In₂Ga₂AsSb₃ in No. 115
functional: HSE
remark: doubtful: the gap is so narrow that the bands may be inverted
electron effective mass: 0.02 m0

BaZrWO₆ in No. 149
functional: HSE
electron effective mass: 2.08 m0

LaGaOSeS in No. 11
functional: r²SCAN
electron effective mass: 0.83 m0

ScAgO₂ in No. 194, -0.5% biaxial strain in the (0001) plane
functional: GGA-PBEsol
electron effective mass: 0.58 m0

Cs₂GeCl₅Br in No. 107
functional: PBEsol+D3
electron effective mass: 0.46 m0

Cd₃Mg₂Se₂Te₃ in No. 160
functional: GGA-PBEsol
electron effective mass: 0.09 m0

Hf2TiS4Se2 in P3m1
functional: r²SCAN+D3(BJ)
electron effective mass: 0.91 m0

CsNa₂P in No. 59
functional: r²SCAN
electron effective mass: 0.17 m0

AgCuZnSiTe4 in I-4
functional: r²SCAN
electron effective mass: 0.08 m0

Cd₂HgZnS₄ in No. 156
functional: GLLB-SC
electron effective mass: 0.14 m0

LiAlSe₂ in No. 140
functional: mTASK
electron effective mass: 0.47 m0

LiYRhP in No. 216
functional: r²SCAN
electron effective mass: 0.35 m0

AlGaAsSb in No. 9
functional: GGA-PBEsol
electron effective mass: 0.06 m0

CsNaIn₂Br₄ in No. 10
functional: LDA (VWN)
electron effective mass: 0.42 m0

RbK₂ReO₄ in No. 82
functional: GGA-PBEsol
remark: doubtful
electron effective mass: 2.73 m0

Mg₅HgS₂Se₂Te₂ in No. 1
functional: GGA-PBEsol
electron effective mass: 0.18 m0

CdZn2HgSeTe3 in Cm
functional: GGA-PBEsol
remark: doubtful: the gap is so narrow that the bands may be inverted
electron effective mass: 0.03 m0

Al₄P₂AsSb in No. 111
functional: GGA-PBEsol
electron effective mass: 0.20 m0

Ca₂Y₄SO₇ in No. 160
functional: GGA-PBEsol
electron effective mass: 0.72 m0

NaAgCaSnS₄ in No. 82
functional: r²SCAN
electron effective mass: 0.39 m0

Bi₂Sb₂SSeTe₄ in No. 8
functional: r²SCAN+D3(BJ)
electron effective mass: 0.15 m0

Sn₆S₃TeSe₂ in No. 8
functional: BLYP
remark: doubtful: it relaxed to a cell whose proportions differ from the given one's by over 8%
electron effective mass: 0.25 m0

CsKSbH in No. 156
functional: r²SCAN
electron effective mass: 0.33 m0

ZnInGaSe3Te in P1
functional: GGA-PBEsol
electron effective mass: 0.12 m0

SrAg₂SiSTe₃ in No. 8
functional: BEEF-vdW
electron effective mass: 0.16 m0

KLi2F3 in I4/mmm
functional: r²SCAN+D3(BJ)
electron effective mass: 0.62 m0

CsCd₄P₂As in No. 123
functional: optB88-vdW
electron effective mass: 0.07 m0

SrCa₂Te₃ in No. 164
functional: LDA
electron effective mass: 0.31 m0

Cs₂MgIBr₃ in No. 71
functional: r²SCAN
electron effective mass: 0.40 m0

GeSbS₃ in No. 148
functional: r²SCAN+D3(BJ)
electron effective mass: 0.22 m0

Sr₂SnSe₃ in No. 164
functional: LDA
electron effective mass: 0.22 m0

TeSeO₄ in No. 20
functional: GGA-PBEsol
electron effective mass: 0.92 m0